| compound | space group | theory | energy of formation [eV/atom] |
|---|---|---|---|
| ordered BeTe0.25S0.75 | Pmc2_1, orthorhombic | DFT-HSE06 | -1.0 |
| CaO3 | Aea2 | DFT-r2SCAN | -1.5 |
| MoFe3Al2 | P-3m1, trigonal | DFT-r2SCAN | -0.1 |
| Na8As2S | C2/m, monoclinic | r2SCAN+rVV10 | -0.7 |
| Pb2Bi25ThAsSe27 | Cm, monoclinic | r2SCAN+rVV10 | -0.4 |
| GaTa52Se27 | P1, triclinic | r2SCAN+D4 | -0.5 |
| Ac6N5F | C2/m, monoclinic | DFT-PBEsol | -1.5 |
| Nb3TeS3 | P6_3/m, hexagonal | r2SCAN+rVV10 | -1.0 |
| ordered CuGaGe0.5Si0.5S4 | C2, monoclinic | DFT-HSE06 | -0.7 |
| Ba16CuAl6TaSb8S40 | P1, triclinic | HSEsol | -1.5 |
| Zn15Hf16RuO48 | P1, triclinic | DFT-HSE06 | -2.7 |
| 2H-AuAlO2 | P63/mmc | r2SCAN+rVV10 | -2.1 |
| CsAuTlIn3 | P4/mmm, tetragonal | r2SCAN+rVV10 | -0.2 |
| RbLa2O2 | I4/mmm, tetragonal | r2SCAN+rVV10 | -2.4 |
| IrNb3Mo2Te8 | P1, triclinic | r2SCAN+rVV10 | -0.4 |
| Ni3Sn2Ir4Te6 | P-3m1, trigonal | r2SCAN+rVV10 | -0.2 |
| BaMn3Co8Si3P2 | P4/mmm, tetragonal | DFT-r2SCAN | -0.6 |
| LaZr3N5 | Cmcm, orthorhombic | DFT-r2SCAN | -1.8 |
| ZrSiSe (zirconium silicon selenide) | P4/nmm, tetragonal | DFT-r2SCAN | -1.2 |
| Ga3AlO6 | P-1 | DFT-HSE06 | -2.3 |
| Ba4Zr4Al14Te | P4/mmm, tetragonal | DFT-r2SCAN | -0.5 |
| Si3C2N6 | R-3c | DFT-HSE06 | -0.3 |
| Zr3Ru4Bi | P4/mmm | r2SCAN+rVV10 | -0.4 |
| KBa31Ti7PN32 | P1 | r2SCANh | -1.0 |